First-principles data

Formula; Symmetry; Method; Result
CoFe2Zr3; P4/mmm, tetragonal; SevenNet-l3i5 (machine-learned potential); "elastic stiffness coefficient c44 25.97 GPa; Poisson's ratio ν_H in the Hill approximation 0.400; polycrystalline P-wave velocity 5.034 km/s; aggregate shear-wave velocity V_S 2.056 km/s; Debye temperature Θ_D from the average sound velocity 274.3 K"
CoInSb; F-43m, cubic; PBEsol; "elastic stiffness coefficient c44 32.30 GPa; Poisson's ratio ν_H in the Hill approximation 0.337; polycrystalline P-wave velocity 4.305 km/s; aggregate shear-wave velocity V_S 2.136 km/s; Debye temperature Θ_D from the average sound velocity 267.5 K"
Co2InY2; P4/mbm, tetragonal; PET-OMat-S (machine-learned potential); "elastic stiffness coefficient c44 48.00 GPa; Poisson's ratio ν_H in the Hill approximation 0.295; polycrystalline P-wave velocity 4.285 km/s; aggregate shear-wave velocity V_S 2.312 km/s; Debye temperature Θ_D from the average sound velocity 283.1 K"
Fe2Mn4Ni3Pt; P4mm, tetragonal; MACE-MPA-0 (machine-learned potential); "elastic stiffness coefficient c44 125.6 GPa; Poisson's ratio ν_H in the Hill approximation 0.316"
BaZrN2; R-3m; SevenNet-0 (machine-learned potential); "elastic stiffness coefficient c44 61.55 GPa; Poisson's ratio ν_H in the Hill approximation 0.271; polycrystalline P-wave velocity 5.941 km/s; aggregate shear-wave velocity V_S 3.332 km/s; Debye temperature Θ_D from the average sound velocity 435.7 K"
CrSn12; Im-3; PBEsol; "elastic stiffness coefficient c44 7.96 GPa; maximum site-projected spin moment 3.556 μB; Poisson's ratio ν_H in the Hill approximation 0.414; polycrystalline P-wave velocity 3.003 km/s; aggregate shear-wave velocity V_S 1.149 km/s; Debye temperature Θ_D from the average sound velocity 131.9 K"
AlCuPtSc; F-43m, cubic; r²SCAN; "elastic stiffness coefficient c44 53.10 GPa; Poisson's ratio ν_H in the Hill approximation 0.374; polycrystalline P-wave velocity 4.716 km/s; aggregate shear-wave velocity V_S 2.116 km/s; Debye temperature Θ_D from the average sound velocity 285.8 K"
Ba4SnBr10; I4/m; PET-MAD-S 1.6 (machine-learned potential); "elastic stiffness coefficient c44 6.38 GPa; Poisson's ratio ν_H in the Hill approximation 0.345; polycrystalline P-wave velocity 3.079 km/s; aggregate shear-wave velocity V_S 1.499 km/s; Debye temperature Θ_D from the average sound velocity 150.7 K"